Compound & Functional & Result \\
\hline
Ba in 8 nm of Al5Ga17In14N36 & HSE06 configuration-coordinate curves, with band edges from PBE+U shifted to HSE06 & barrier to electron capture 0.113 eV \\
20-nm-thick Ga$_{21}$In$_{15}$N$_{36}$ containing Li–O pairs & VASP (HSE06 on PBE+U geometries) & barrier to electron capture 0.133 eV; log10 of the SRH lifetime -7.85 s \\
5-nm-thick Ga$_{17}$In$_{19}$N$_{36}$ containing Ba–O pairs & HSE06 configuration-coordinate curves & barrier to electron capture 0.0853 eV \\
Ca in 6 nm of Ga19In17N36 & HSE06 configuration-coordinate curves, with band edges from PBE+U shifted to HSE06 & barrier to electron capture 0.256 eV \\